Computed values

RhCo in R-3m, no. 166, +2% uniaxial strain along [1-100] by DFT (PBEsol) => average volume per atom 12 Å3/atom
B2 NaCl in Pm-3m by DFT (PBE) => enthalpy of formation -1.7 eV atom⁻¹; vs lab value: NaCl (phase not stated): formation enthalpy = -411 kJ/mol (standard enthalpy)
Cd3SbAs in Cmme, no. 67, at 3 GPa by DFT (PBEsol) => average volume per atom 25 Å3/atom
Ba2ZnSb2 in Ibam, no. 72, -1% biaxial strain in the (001) plane by DFT (PBEsol) => longest center-to-vertex distance in the Zn coordination polyhedron 2.749 Å, relative change in the (001) interplanar spacing 0.431 %
ZnCdIn4O8 in F-43m by BLYP => calculated VBM–CBM gap 0.8 eV
Ga3Al3NAs5 in Pmm2, -0.8% biaxial strain in the (001) plane by GFN1-xTB (tight binding) => average volume per atom 21 Å3/atom
wurtzite BAs by PET-OMAD-S (machine-learned potential) => enthalpy of formation 0.0 eV atom⁻¹
Bi2GaInO6 in P-6m2, no. 187 by SevenNet-0+D3(BJ) (machine-learned potential) => C44 60.79 GPa